Calculated properties

According to r2SCAN, monoclinic YNbF$_{6}$ (space group C2/m) has a computed direct gap E$_{g}$^dir of 1.37 eV.